Calculated properties

According to r2SCAN+U, Bi4MnFe3O12 (P1) has a mass per unit volume of 8.27 g/cm3 and a formation energy ΔE_cp relative to the most competing phases of 17 meV/atom.
According to DFT-r2SCAN, CsSH (I4/m) has a mass per unit volume of 3.50 g/cm3, a formation energy ΔE_cp relative to the most competing phases of -183 meV/atom and an atomization energy per atom of 2.93 eV per atom.
At the r2SCAN+rVV10 level, CsSbAsS4 (P-1) shows a formation energy from the elements of -0.60 eV per atom.
At the DFT-r2SCAN level, GaTm2Si (P2_1/m) shows a compression modulus of 89 GPa.
In experiments on NaNiO2 (C2/m), the density is 4.72 g/cm³ (monoclinic low-temperature form). According to DFT-HSE06, O'3-sodium nickelate (C2/m) has a calculated smallest valence-to-conduction band separation at the same k-point of 2.66 eV, a mass per unit volume of 4.82 g/cm3 and a formation energy ΔE_cp relative to the most competing phases of -35 meV/atom.
At the Meep, on r2SCAN level, Sc5GeS4 (I4/m) shows a 365 nm extinction ratio as a wire-grid polarizer of 15.7 dB and a wire-grid transmission for the passed polarisation at 365 nm of 65 %.
In the lab, Mn (I-43m) shows a work function of 3.95 eV (approximate, photoelectric threshold). According to DFT-r2SCAN, a (411)-oriented surface of Mn (manganese metal) (Im-3m) has a vacuum work function of 3.75 eV.
According to r2SCAN, from the optical spectrum, Bi3La4Se (P2/c) has an intraband plasma frequency of 2.91 eV.
At the Boltzmann equation in r2SCAN level, FeB2 (iron diboride) (Pnma) shows a fraction of the phonon thermal conductivity carried by interband tunneling at 300 K (r2SCAN BTE) of 0.40 %, a lattice thermal conductivity anisotropy κ_max/κ_min at 300 K (r2SCAN) of 1.13, a lattice thermal conductivity along the least conductive direction at 300 K (r2SCAN) of 50.58 W m-1 K-1, a r2SCAN average phonon linewidth-to-frequency ratio at 300 K of 0.4 % and a r2SCAN BTE lattice thermal conductivity at 300 K, averaged over x, y and z of 53.07 W m-1 K-1.
According to G₀W₀@r2SCAN, BaCuP (P63/mmc) has an excited-electron lifetime at 2 eV from one-shot GW of 6.1 fs, an electron IMFP at 2 eV (G0W0) of 3.0 nm, an electron IMFP at 5 eV (G0W0) of 1.5 nm, a G0W0 quasiparticle lifetime of holes 2 eV below the Fermi level of 5.9 fs and an inelastic scattering length of holes at 2 eV in the G0W0 approximation of 1.8 nm.
At the DFT-r2SCAN level, Nb5TiC5 (C2/m) shows a modulus of rigidity (G) of 171 GPa and an elastic modulus (E) of 422 GPa.
At the DFT-r2SCAN level, niobium germanium carbide MAX phase (P6_3/mmc) shows a formation energy from the elements of -0.60 eV per atom.
At the an optimally tuned hybrid (PBE-based) level, cubic pyrochlore yttrium pyrogermanate shows a tuned amount of Fock exchange in the short range of 26.3 % and a WF spread Ω for the orbital used to tune the hybrid of 1.01 Å².
At the DFT-PBEsol level, Cr5Si (Cmmm) shows a compression modulus of 269 GPa.
At the DFT-r2SCAN level, a (100)-oriented surface of InPd2As (P2_1/c) shows a specific surface energy of 1.00 J m⁻².
According to DFT-r2SCAN, a (100)-oriented surface of CdPtSr (Pnma) has a vacuum work function of 2.49 eV.